Calculated properties

CuK4CsO2Se in P4/mmm, -1.5% [001] uniaxial strain | hybrid DFT (HSE06) | calculated smallest direct gap: 2.627 eV
Au2AgZn in P4/mmm, at 12 GPa | WC | volume per atom: 15.2 A^3/atom